Calculated properties

When CaAg2Zn4 [I4/mmm] is calculated with r2SCAN, the main component Vzz of the EFG tensor at Ag is -3.72 ×10²¹ V/m², the electric field gradient asymmetry η at the silver nucleus is 0.00, the main component Vzz of the EFG tensor at Zn is -2.24 ×10²¹ V/m², the electric field gradient asymmetry η at the zinc nucleus is 0.18, the modulus of the zinc nuclear quadrupole coupling e²Qq/h is 6.60 MHz and the highest nuclear quadrupole resonance frequency of zinc is 1.97 MHz.

When Mo2GaC MAX phase [P63/mmc] is calculated with r2SCAN, the absorptive part of the interband relative permittivity at 3 eV is 20 and the absorptive part of the interband relative permittivity at 5 eV is 8.3.

We ran r2SCAN+rVV10 on SrLaAgTeS2 [Cmcm] and found that its effective electron mass in the a direction is 0.51 m_0, its electron effective mass along the c axis is 1.2 m_0 and its me* along b is 3.1 m_0.

When Y3Sb2S [Immm, #71] is calculated with r2SCAN+rVV10, the mean Bader atomic volume of yttrium is 16.4 Å³, the mean Bader atomic volume of antimony is 40.2 Å³ and the mean Bader atomic volume of sulfur is 30.4 Å³.

When FeVSbO6 [P42nm, #102] is calculated with HSE06, the calculated bandgap energy is 3.10 eV.

We ran r2SCAN on Mn2CuAl [P4mm, #99] and found that its spectral reflectance R(λ) at 450 nm is 50 %, its spectral reflectance R(λ) at 550 nm is 50 %, its spectral reflectance R(λ) at 633 nm is 50 % and its spectral reflectance R(λ) at 650 nm is 50 %.

We ran r2SCAN on Tb2Co7B3 [P6/mmm, #191] and found that its formation energy per atom is -0.33 eV atom⁻¹.

We ran r2SCAN on PdIn4 [P4/mmm, #123] and found that its real part of the dielectric function at 633 nm is -22 and its imaginary permittivity ε″ at 633 nm is 18.

We ran r2SCAN on ScRh3Ga2 [P-3m1] and found that its CIELAB lightness is 74, its color coordinate a* is 0.00, its CIE b* is 4 and its chroma in the CIE L*a*b* colour space is 4.

We ran r2SCAN shifted to the HSE06 gap on ordered Na0.5Li0.5YS2 [Imma, #74] and found that its photon energy at which the direct absorption coefficient reaches 1 μm⁻¹ is 3.81 eV, its calculated absorption onset relative to the band gap is 0.81 eV, its photon energy at which the direct absorption coefficient reaches 10 μm⁻¹ is 3.97 eV, its coefficient of direct absorption for 589 nm light is 0.00 per μm and its theoretical maximum power conversion efficiency of a 0.5 μm thick solar cell from direct absorption is 1.2 %.

We ran r2SCAN on Rb2SrNpO4 [P2/m, #10] and found that its saturation magnetic polarisation Js is 0.23 T.

When ordered GeTa0.5Nb0.5S2 [P-6m2, #187] is calculated with r2SCAN, the B0 is 77 GPa.

We ran r2SCAN on V5GeSi2 [I4/mcm, #140] and found that its σ_abs/V for a small spherical nanoparticle in water at λ = 400–700 nm is 15 μm²/μm³ and its σ_abs/V for a small spherical nanoparticle in water at λ = 700–1350 nm is 5.1 μm²/μm³.

When Cu(H2PO2)2 [Pbca, #61] is calculated with r2SCAN+rVV10, the effective mass of electrons is 18.00 m_0.

When BaCu2Si3 [Cmcm, #63] is calculated with r2SCAN, the formation energy per atom is -0.22 eV atom⁻¹.

We ran r2SCAN on PuMg2H7 [P41212, #92] and found that its electron effective mass mn* (density of states) is 6.5 m_0, its 300 K effective density of conduction-band states NC is 4.1e+20 cm⁻³, its energy offset of the next same-spin conduction band is 0.00 eV, its E_CBM(opposite spin) − E_CBM is 1.06 eV, its mh is 21 m_0 and its density of states effective mass of holes is 8.4 m_0.

We ran r2SCAN on Sc3PdPt2 [P-3m1, #164] and found that its absorptive part ε2 of the interband dielectric function averaged from 800 to 2500 nm is 20.

When LiAgSrCl4 [Imma, #74] is calculated with r2SCAN+rVV10 shifted to the HSE06 gap, the zero-frequency electronic refractive index is 1.73, the high-frequency dielectric constant ε∞ is 3.00, the refractive index n (λ = 589 nm) is 1.76, the Δn(λ → ∞) is 0.050, the birefringence (λ = 589 nm) is 0.055 and the νd is 41.

When CsAuI2Cl [I4/mmm] is calculated with r2SCAN+rVV10, the energy separation between the two highest valence bands is 0.47 eV.

We ran HSE06 on MgPtTeO6 [P42nm] and found that its calculated smallest direct gap is 2.36 eV, its calculated fundamental gap including spin–orbit effects is 2.44 eV and its calculated minimum direct band gap with spin-orbit coupling is 2.44 eV.

We ran r2SCAN+rVV10 on Ba6Te2Se3S [C2/m, #12] and found that its stiffness coefficient c11 is 84.1 GPa, its stiffness coefficient c12 is 13.6 GPa, its stiffness coefficient c13 is 15.5 GPa, its stiffness coefficient c22 is 65.9 GPa, its stiffness coefficient c23 is 34.9 GPa and its stiffness coefficient c33 is 63.5 GPa.

When Ta2Mo9 [C2/m] is calculated with r2SCAN, the DOS at EF with SOC is 0.47 per eV per atom.

We ran r2SCAN on Co3Ni [P4/mmm, #123] and found that its main component Vzz of the EFG tensor at Ni is -0.67 ×10²¹ V/m², its electric field gradient asymmetry η at the nickel nucleus is 0.00, its modulus of the nickel nuclear quadrupole coupling e²Qq/h is 2.61 MHz and its highest nuclear quadrupole resonance frequency of nickel is 1.31 MHz.

When Na5OI2Br [Immm, #71] is calculated with r2SCAN+rVV10, the calculated minimum direct band gap with spin-orbit coupling is 2.75 eV.